silicon, complex of a monovacancy and substitutional S, charge -1, spin 1/2, about Cs symmetry, nucleus: Si with 4 Si at 2.36 to 2.37 Å, 4.06 Å from the atom with the most spin, mean of 2 alike by PBEsol on HSE06 geometries (remark: not a gapped ground state in this method; sensitive to the k-mesh; rough, as it's sensitive to the k-mesh; the isotropic part lacks core polarization) -> isotropic part of the ²⁹Si hyperfine tensor -10.2 MHz, silicon-29 dipolar hyperfine coupling constant (A∥ − A_iso)/2 -1.05 MHz